Formula, Symmetry, Case, Method, Remark, Result
monoclinic HfO2, P21/c, "La on Hf's site next to Nb on Hf's site, charge -1, spin 1/2, about C1 symmetry, nucleus: Nb with 7 O at 1.97 to 2.27 Å, part of the defect and with the most spin", DFT-HSE06, "transition-metal guests' couplings missed their lab check; much of the isotropic part may be the PAW potential's error; the PAW potential put a test molecule's isotropic part far off; the orbital term is left out, and may be large", smallest-magnitude ⁹³Nb A-tensor eigenvalue -101 MHz; intermediate-magnitude ⁹³Nb A-tensor eigenvalue -213 MHz; ⁹³Nb HFC principal value (largest in magnitude) -459 MHz; core-polarization contribution to the ⁹³Nb isotropic hyperfine coupling constant -48.3 MHz
HfF4 (100) surface, -, "ligand transfer F* + SiBr4 → Br* + SiFBr3, which hands Br to a top Hf atom (originally bonded to 6 F), 1.52 nm^2 surface supercell", r²SCAN+rVV10, this method missed its lab check on barriers, activation energy from the adsorbed state 0.79 eV; ΔE_TS (relative to the separated reactants) 0.17 eV; reverse barrier from the adsorbed products 0.93 eV
a-InGaZnO (In:Ga:Zn = 2:3:1), -, "In atom (bonded to 5 O at 2.06 to 2.32 Å), defect-free quenched configuration #8", HSE06 on r²SCAN geometries, "such values missed their lab check, which had only other elements; a learned potential made the glass; the sign means little, as η is near 1", ¹¹⁵In quadrupole coupling C_Q (eQV_zz/h) 189 MHz
"In and Gd co-doped wurtzite AlN (8.33% and 8.33% of cation sites, respectively)", -, "zero external stress, random alloy modelled by one Al40In4Gd4N48 SQS, no domain walls", DFT-HSE06, the same calculation in r2SCAN+rVV10 missed its lab check, "piezoelectric tensor component d33 6.4 pm/V; piezoelectric tensor component d31 -2.8 pm/V; piezoelectric tensor component d15 -3.8 pm/V; piezoelectric strain coefficient d33,f of a laterally clamped film, along c 4.55 pm/V"